First-principles data

According to PW91, monoclinic ordered In0.375Ga0.625N (space group Pm) ((001)-plane biaxial strain: +0.5%) has a strain energy per atom of 0.567 meV/atom and a mean biaxial stress (tension positive) of 1.341 GPa. According to DFT (PBE), 2H-copper gallium oxide (space group P63/mmc) ((0001)-plane biaxial strain: +3%) has a strain energy per atom of 14.79 meV/atom and a mean biaxial stress (tension positive) of 6.813 GPa. According to r2SCAN meta-GGA, tetragonal Zr2BaPbO6 (space group P4/mmm) (under uniaxial strain of +2% in the [100] direction) has a strain energy per atom of 4.518 meV/atom and a uniaxial stress (+ tensile, − compressive) of 5.034 GPa. At the PET-OMAD-S+D3(BJ) (machine-learned potential) level, monoclinic PtHfS2Se2 (space group Pm) ([010]–[100] shear strain: +4.5%) shows a strain energy per atom of 3.117 meV/atom and a tangential stress of 1.081 GPa. According to PET-OMat-S+D3(BJ) (machine-learned potential), monoclinic sodium carbonate (Na2CO3) (space group C2/m) ((001)-plane biaxial strain: +1.5%) has a strain energy per atom of 1.835 meV/atom and a mean biaxial stress (tension positive) of 1.710 GPa. At the DFT (PBEsol) level, calcite-type gallium borate ((0001)-plane biaxial strain: +1.2%) shows a strain energy per atom of 3.538 meV/atom and a mean biaxial stress (tension positive) of 5.792 GPa. According to DFT-LDA, rhombohedral Sb2Se2Te (space group R3m) ((0001)-plane biaxial strain: +3%) has a strain energy per atom of 12.90 meV/atom and a mean biaxial stress (tension positive) of 2.391 GPa. According to DFT (PBE), Mg2PBr (space group R3m) (-3% biaxial strain in the (11-20) plane, other dimensions held) has a strain energy per atom of 8.916 meV/atom and a mean biaxial stress (tension positive) of -1.794 GPa. According to DFT (PBE), cubic strontium titanate (space group Pm-3m) (under uniaxial strain of +1.6% in the [111] direction) has a strain energy per atom of 2.510 meV/atom and a uniaxial stress (+ tensile, − compressive) of 4.251 GPa. According to RPBE+D3, gallium nitride (GaN) (+3% (0001) biaxial strain, out-of-plane dimension fixed) has a strain energy per atom of 26.91 meV/atom and a mean biaxial stress (tension positive) of 11.52 GPa. At the PET-OMat-S (machine-learned potential) level, rhombohedral cobalt aluminide (CoAl) (space group R-3m) ((0001)-plane biaxial strain: -0.5%) shows a strain energy per atom of 0.582 meV/atom and a mean biaxial stress (tension positive) of -1.443 GPa. According to DFT (PBEsol), CeHf3Si4 (space group Pm) (-0.5% uniaxial strain along [100]) has a strain energy per atom of 0.317 meV/atom and a uniaxial stress (+ tensile, − compressive) of -1.104 GPa. At the CHGNet 0.3.0 (machine-learned potential) level, orthorhombic Zr2LaKO6 (space group Pmma) ((001)-plane biaxial strain: +1.5%) shows a strain energy per atom of 3.988 meV/atom and a mean biaxial stress (tension positive) of 2.901 GPa. At the PET-OMat-S (machine-learned potential) level, orthorhombic ordered Ta0.5Nb0.5N (space group Pmma) (+1% axial strain along [010] at fixed cross-section) shows a strain energy per atom of 1.806 meV/atom and a uniaxial stress (+ tensile, − compressive) of 5.318 GPa. According to DFT (PBEsol), tetragonal silver niobate (AgNbO3) (space group P4/mbm) ((001)-plane biaxial strain: +2%) has a strain energy per atom of 9.640 meV/atom and a mean biaxial stress (tension positive) of 6.692 GPa. According to SevenNet-l3i5 (machine-learned potential), rhombohedral thallium bismuth selenide (TlBiSe2) (space group R-3m) ((0001)-plane biaxial strain: -1%) has a strain energy per atom of 0.960 meV/atom and a mean biaxial stress (tension positive) of -0.498 GPa.